* tetragonal barium titanate in #99, vanadium on the titanium site: r2SCAN with HSE06 band edges (remark: the perfect host is probably unstable at 0 K; this method missed its lab check on levels) 0–0 transition energy for hole capture starting from charge state 0 2.30 eV, Franck-Condon shift d_FC for capture of a hole by a center of charge 0 1.00 eV, average phonon energy for hole capture in charge state 0 70 meV, lower bound on the electron–phonon coupling strength (Huang–Rhys S) for hole capture at defect charge 0 14.2, ΔE_b (classical, nonradiative hole capture, q = 0) 0.42 eV, 300 K emission peak width (FWHM) for capture of a VBM hole by the 0 charge state 0.67 eV
* cubic titanium nitride (TiN) in #225, (113) face, unreconstructed, vicinal to Ti-ended (111), second lowest-energy edge termination in PBEsol at midway chemical potentials, whose least coordinated atom is Ti with 3 neighbours, with 0.33 more N atoms per period than the crystal and its terraces would have: r2SCAN+rVV10 on rescaled PBEsol geometries (remark: not checked against measurements; run without spin, though a magnetic state lies lower) E_vac − E_F 3.5 eV; vs measured: TiN (Fm-3m): work function 3.74 eV
* surface step Ni(CH2CHCH2)2* + H* → Ni(CH2CHCH2)* + CH3CHCH2* on the Ni/Si-terminated (010) surface of NiSi, indexed with axes b < a < c: optB88-vdW//rev-vdW-DF2 (remark: this method puts whole depositions too far uphill) reaction energy relative to isolated adsorbed species, without coadsorbate interactions -1.31 eV
* isolated Ni adatom on Ru(0001) under 1.5% biaxial compressive strain: GGA-PBEsol (remark: the same calculation in r2SCAN+rVV10 missed its lab check on metal adatoms) E_ads (vs. isolated atom, negative = bound) -4.684 eV
* non-crystalline In–Ga–Zn oxide with [In]:[Ga]:[Zn] = 2:1:3, O atom (neighbours Ga at 1.91 Å (which has 4 O), Zn at 2.00 Å (4 O), Zn at 2.11 Å (4 O), In at 2.17 Å (4 O)), defect-free, quenched sample 3, 1 eV broadening, energy scale calibrated to ZnO's measured peak: r2SCAN with half a core hole (remark: such values missed their lab check; a learned potential made the glass) rising-edge energy at 0.25 Mb in the O K-edge absorption spectrum 531.91 eV, centroid energy of the O K-edge absorption spectrum between 528 and 548 eV 538.74 eV, O K-edge XAS peak position (1st of 4 peaks) 535.1 eV, position of the 2nd of 4 oxygen K-edge absorption peaks 537.1 eV, E_peak (O K-edge absorption, peak 3 of 4) 539.6 eV, 4th peak energy in O K-XANES (of 4 peaks) 546.5 eV
* beta-silicon nitride in #176, hafnium–vacancy defect pair (Hf_Si–V_N), on the N site with 3 Si neighbours at a mean 1.73 Å, net spin 0 μB at charge -1 and 1 μB at charge -2, in a metastable form at charge -2: HSE ε(2-/-) − E_v 5.00 eV, E_c − ε(2-/-) 0.77 eV
* fluorinated (111)-oriented slab of bixbyite In2O3 with 3.4 × 10¹⁴ fluorine atoms per cm², reaction In(CH3COO)2* + F* + CH3COOH(g) → In(CH3COO)3* + HF(g) at a top In atom (originally bonded to 3 O and 3 F), 1.78 nm² cell: RPBE//r2SCAN+rVV10 (remark: not checked against measurements; a state may be metastable) reaction energy of the ligand uptake step 0.64 eV
* HfO2 on Si(001), Si atom (bonded to 1 O at 1.67 Å and 2 Si at 2.38 Å; 2.1 Å from the defect's centre; 1.9 Å into the Si from the interface) at a Si vacancy (charge 0; 0.4 Å into the Si from the interface) in a stack: HSE06 ΔSCF (remark: atoms' shifts narrowly missed their lab check; one small model of the interface; the frozen core made Si's shifts 12% too large in test molecules) Si 2p binding energy shift with respect to the average in the interior of defect-free silicon 1.24 eV
* substitutional chlorine impurity (Cl_O) in amorphous In-Ga-Zn-O of composition In:Ga:Zn = 1:3:2, at an O site originally bonded to Ga at 1.82 Å, Zn at 1.99 Å, Zn at 2.00 Å, Zn at 2.02 Å: r²SCAN (remark: a learned potential made the glass; not checked against measurements; one site in one model) O vacancy filling energy relative to ½Cl2 (q = 0 empty, q = +1 filled, E_F at the CBM, negative if exothermic) -1.88 eV, O vacancy filling energy relative to ½Cl2 (q = +2 empty, q = +1 filled, E_F at the CBM, negative if exothermic) -1.74 eV
* HfZrO4 in Pc, C on O's site next to Si on Hf's site, polar orthorhombic phase, Hf and Zr in alternate (001) planes, charge +1, spin 1/2, on the O site with 2 Hf and 1 Zr at a mean 2.11 Å, about C1 symmetry, nucleus: C with 1 O at 1.44 Å, 1 Si at 1.85 Å and 1 Zr at 2.45 Å, part of the defect and with the most spin: r2SCAN on HSE06 geometries site spin magnetisation (Voronoi-cell integration) 0.746 electrons
* Si–O bond scission in Si(OSiH3)(OH)2-OSiH3, a molecular model of SiO2, via acidic hydrolysis with H3O⁺ in water, 4 further explicit waters, etchant at 1 mol/L, associative path: ωB97M-V/SMD//B3LYP-D4 (remark: this method missed its lab check; probably too high, as the hydronium must stay beside the bond) apparent electronic barrier of the third transition state from the separated reactants, Si-O breaks and 2 H transfers 13.0 kJ/mol, electronic energy of the post-reaction complex with respect to the separated reactants -25.6 kJ/mol
* reaction Ru(PF3)2* → Ru(PF3)* + PF3* on Ru/Si-terminated CsCl-type RuSi(110) precovered with 14.4 Si per nm², 0.97 nm² cell: rev-vdW-DF2 (remark: this method missed its lab check on clean surfaces' barriers; the barrier may be too high, as the path starts above the reactants' lowest state; the surface itself rearranges; the clean surface was searched harder than the layer; it binds differently on the clean surface; the clean surface's value is doubtful) change in transition-state energy from the clean surface, with both energies relative to the gas -0.75 eV
* (B, La)-codoped w-AlN with B on 8.33% and La on 8.33% of cation sites, stress-free, one quasi-random Al40B4La4N48 cell, uniform polarization reversal through the layered hexagonal structure: HSE06 on r2SCAN+rVV10 geometries (remark: not checked against measurements) barrier height for polarization switching 294.7 meV per formula unit
* an N vacancy near the interface of SiO2 on Si3N4 (model 2), 6.3 Å into the amorphous Si3N4 from interface 2, at a site bonded to 3 Si: HSE (remark: one site in one model) total spin magnetic moment (q = 0) 1 μ_B, closest Si–Si distance across the vacancy at charge 0 2.59 angstrom, largest atomic Hirshfeld spin population, on Si, charge state 0 0.61 μ_B
* alpha-quartz SiO2 in P3221, As on Si's site next to Hf on Si's site, charge 0, spin 1/2, about C1 symmetry, nucleus: Hf with 5 O at 1.91 to 2.84 Å, part of the defect, 3.24 Å from the atom with the most spin: DD-PBE0 on HSE06 geometries (remark: this charge is never the stable one; the isotropic part lacks core polarization) A_iso(¹⁷⁷Hf) 0.23 MHz, ¹⁷⁷Hf anisotropic hyperfine parameter b (A∥ = a + 2b) 0.18 MHz
* reaction SiH3Cl* → SiH2Cl* + H* on Si-terminated MnP-type RhSi(011) (axes b < a < c) precovered with 4.4 PF3 per nm², 1.58 nm² cell: optB88-vdW//rev-vdW-DF2 (remark: the same calculation in rev-vdW-DF2 missed its lab check on clean surfaces' barriers; it binds differently on the clean surface) change in transition-state energy from the clean surface, with both energies relative to the gas 0.28 eV
* hexagonal titanium diboride (TiB2) in #191, vacancy-assisted lithium migration, on Ti's site, paired with a vacancy of Ti: r²SCAN (remark: not checked against measurements; may not be converged with the cell's size) solute–vacancy binding energy (positive = attractive) -0.46 eV
* Si2H6* + Br* → SiH3SiH2* + HBr* at the Si-terminated (110) facet of Mo3Si with 7.4 Br per nm² already preadsorbed, 1.35 nm² cell: harmonic transition-state theory on rev-vdW-DF2 (remark: this method missed its lab check on clean surfaces' barriers; the layer rearranges into a higher form than its reference, and a lower one may exist; the barrier may be too low, as DFT didn't follow the whole path) log10 of the forward rate constant in s⁻¹ at 200 °C, per site at unit coverages -2.5, log10 of the forward rate constant in s⁻¹ at 300 °C, per site at unit coverages -0.1, log10 of the forward rate constant in s⁻¹ at 400 °C, per site at unit coverages 1.5
* clean In0.5Ga0.5As(110) surface, Cl atom (in Cl5Si2; bonded to Si; one of 5 alike) of reacted Si2Cl6 (split into Cl5Si2 (on As) and Cl (on Ga)), coverage 0.69 per nm²: HSE06 ΔSCF on r2SCAN+rVV10 geometries (remark: not checked against measurements; the alloy is an ordered stand-in; other products may be lower) chemical shift ΔE_b of the chlorine 2p3/2 binding energy relative to chlorine bonded to silicon in Si2Cl6 vapour -1.33 eV
* SiCl4 adsorbed on Si-terminated tetragonal MoSi2(112) precovered with 19.4 Mo per nm², 1.24 nm² cell: rev-vdW-DF2 (remark: this method missed its lab check on clean surfaces; an adsorbed state may be short-lived; it may split as it lands; it binds differently on the clean surface) shift in adsorption energy vs. the clean surface (positive if weaker) -0.62 eV
* orthorhombic molybdenum mononitride (MoN) in #62, zirconium on the molybdenum site: PBEsol on r2SCAN geometries (remark: not checked against measurements; the perfect host can distort, which makes this less sure) Zr impurity formation energy, referenced to bulk Zr and bulk Mo -1.83 eV
* diamond (carbon), magnesium–magnesium defect pair (Mg_C–Mg_C), charge -2: r²SCAN (remark: such values missed their lab check; one k-point can split like atoms by about 0.3 eV) average change in carbon 1s binding energy from its perfect-crystal value for 3 atoms 1.8 Å from the defect center (initial-state approximation) -3.78 eV, initial-state C 1s core-level binding energy shift relative to the pristine crystal, averaged over 2 atoms at 2.6 Å from the defect center (lower value of 2 inequivalent site types at that distance) -1.65 eV, initial-state C 1s core-level binding energy shift relative to the pristine crystal, averaged over 3 atoms at 2.6 Å from the defect center (higher value of 2 inequivalent site types at that distance) -0.51 eV, average change in carbon 1s binding energy from its perfect-crystal value for 3 atoms 2.7 Å from the defect center (initial-state approximation) -4.79 eV, initial-state C 1s core-level binding energy shift relative to the pristine crystal, averaged over 2 atoms at 3.0 Å from the defect center (lower value of 2 inequivalent site types at that distance) -1.88 eV, initial-state C 1s core-level binding energy shift relative to the pristine crystal, averaged over 3 atoms at 3.0 Å from the defect center (higher value of 2 inequivalent site types at that distance) -0.37 eV
* the reaction 5 Al(CH3CH(CH2)CH3)3(g) + NiCp2(g) → NiAl3(s) + 2 Al(CH3CH(CH2)CH3)2Cp(g) + 11 CH3C(CH2)CH3(g) + 11/2 H2(g): CCSD(T) with measured sublimation enthalpies and rev-vdW-DF2's formation energy of the solid ΔH_rxn(298 K) 4.57 eV
* N diffusion along the Σ5 (310)[001] symmetric tilt grain boundary in fcc Cu: RPBE (remark: the same calculation in r2SCAN missed its lab check) Arrhenius activation energy for diffusion along [001], including any point-defect formation term 0.56 eV, Arrhenius activation energy for diffusion along [1-30], including any point-defect formation term 0.82 eV, minimum activation energy over directions, referenced to bulk diffusion -0.30 eV, segregation-corrected activation energy difference, Q_gb + E_seg − Q_bulk (easiest direction) -1.00 eV
* m-hafnium oxide, tin–tin defect pair (Sn_Hf–Sn_Hf), in its lowest form at each charge: HSE (remark: not checked against measurements) ε(0/+) − E_v 0.22 eV, pressure coefficient of the energy separation from the VBM up to the (+1/0) level -6 meV/GPa, shift per unit pressure of the (+1/0) trap depth measured from the conduction band edge, E_C − E_T 6 meV/GPa
* CdF2(111), reaction CdH* + F* → Cd vacancy + CdHF(g) at a top Cd atom (originally bonded to 7 F), 1.50 nm² cell: HSE06-D3(BJ)//r2SCAN+rVV10 (remark: not checked against measurements; a state may be metastable) energy required for desorption of the etch product 2.81 eV
* clean silicon (111) surface with its 2×2 adatom–rest-atom reconstruction, surface Si atom (bonded to 4 Si; 2.0 Å below the adsorbate-free surface's top heavy atom; one of 2 alike) beside reacted BCl3 (split into BCl2 (on Si) and Cl (on Si)), coverage 0.65 per nm²: r2SCAN ΔSCF on r2SCAN+rVV10 geometries (remark: its lab check passed, but had no case like this; the real surface's full reconstruction is left out; other products may be lower) BE(Si 2p3/2) relative to E_vac of the surface prior to adsorption (single-line experimental calibration) 103.92 eV, silicon 2p3/2 core-electron binding energy shift (ΔCEBE) from the same level in the substrate -0.16 eV, ΔBE_initial(Si 2p3/2) vs. substrate peak -0.20 eV, relaxation contribution to the Si 2p3/2 chemical shift with respect to the substrate peak 0.04 eV
* polar orthorhombic (Pca21) HfO2 with Sc on 6.25% of the cation sites and V on 6.25% of the cation sites, stress-free, one quasi-random Hf28Sc2V2O64 cell, uniform polarization reversal with the polar and spacer layers swapping roles: GGA-PBEsol (remark: the same calculation in r2SCAN+rVV10 missed its lab check; another path to the same state is lower; real films switch at far lower fields) forward-switching intrinsic E_c, from the steepest gradient of the energy–polarization path 11.6 MV/cm, E_c,int from the path's maximum slope, backward direction 11.1 MV/cm
* gaseous B(tBu)2, name: bis(tert-butyl)boron: ωB97M-V//ωB97X-D3(BJ) (remark: not checked against measurements; a ground state's spin is unsure) electron affinity (adiabatic) 0.12 eV
* interstitial H near the interface of SiO2 on the polar faces of 4H-SiC (model 3), 2.3 Å into the 4H-SiC from interface 2, the C face, (000-1), of 4H-SiC against SiO2, bonded to 1 C at charge +1, bonded to 3 Si at charge -1: TASK (remark: one site in one model; a metastable level in HSE06; the same calculation in HSE06 missed its lab check) +1/0 CTL referenced to the 4H-SiC VBM 2.57 eV
* amorphous indium zinc oxide with an atomic In:Zn ratio of 1:3, O atom (bonded to 3 In and 1 Zn; 3.33 Å from the defect) at an O vacancy holding two H (charge +2; as one H on metal and a hydroxyl; the missing O was bonded to 4 Zn; nearest metals Zn at 1.9 Å, Zn at 1.9 Å, Zn at 2.1 Å, Zn at 3.2 Å and Zn at 3.4 Å): LAK on r2SCAN geometries (remark: such values missed their lab check; a learned potential made the glass; the sign means little, as η is near 1) C_Q(¹⁷O) -1.77 MHz
* the transition state of the gas-phase addition MoO2(acac)2 + N2H4 → MoO(NH2NH)(acac)2(OH), singlet path; acac: acetylacetonate: ωB97X-D3(BJ) bond-breaking H···N distance 1.31 angstrom, Mayer bond index of the breaking H···N bond 0.40, Mo-N distance (forming bond) 2.21 angstrom, Mayer bond order (MBO) of the Mo–N bond being formed 0.86, H-O distance (forming bond) 1.17 angstrom, Mayer bond order (MBO) of the H–O bond being formed 0.54